Calculated properties

GaAl2N2As (Imm2)
functional: DFT (r2SCAN)
computed electronic band gap: 0.00 eV

Pd2Se3S (P21), +2% biaxial strain in the (001) plane
functional: rev-vdW-DF2
near-Fermi-level density of states (DOS, window half-width ≈ 0.4 eV): 0.345 states/eV per atom
energy relative to the unstrained structure: 5.942 meV per atom
mean biaxial stress (tension positive): 2.041 GPa

Br2 Cu1 F1 Nb1 (P2/m)
functional: PET-OMat-S (machine-learned potential)
remark: doubtful: it relaxed to a cell whose proportions differ from the given one's by over 8%
volume: 22.5 Å3/atom

ordered Cs$_{0.5}$Li$_{0.5}$I (P$\bar{3}$m1)
functional: MACE-MPA-0 (machine-learned potential)
lowest zone-center optical phonon frequency (negative if imaginary): 41.51 1/cm

YGaO3 (C2/m)
functional: DFT-LDA
remark: doubtful: it includes the strain energy of another functional's geometry
formation energy: -2.93 eV per atom

TaMo (Cmmm), on the lattice of WMo
functional: DFT (PBE)
mean nearest-neighbor separation: 2.749 Å
mean distance d$_{avg}$ of the 8 nearest atoms from the Ta site: 2.749 Å

ordered Ta$_{0.5}$Nb$_{0.5}$P (Imm2)
functional: PET-MAD-S 1.6 (machine-learned potential)
formation energy: -1.07 eV per atom

sodium lanthanum zirconium oxide (NaLaZr$_{2}$O$_{6}$) (P4/mmm)
functional: revPBE
remark: doubtful: it includes the strain energy of another functional's geometry
formation energy: -3.01 eV per atom

C1 Mo1 N2 Nb2 (P$\bar{6}$m2)
functional: MACE-MPA-0 (machine-learned potential)
volume: 10.9 Å3/atom

hafnium zirconium tin sulfide (HfZr$_{2}$SnS$_{8}$) (C2/m)
functional: DFT (PBE)
volume: 24.1 Å3/atom

hafnium vanadium oxide (HfVO$_{4}$) (P$\bar{4}$2$_{1}$m), -1% biaxial strain in the (001) plane
functional: DFT (PBEsol)
perpendicular strain ε$_{⊥}$ along the (001) normal: 0.702 %

Co-Pt-Ni compound CoPtNi$_{2}$ (P2/m)
functional: DFT (PBE)
magnetic moment: 0.85 Bohr magnetons per atom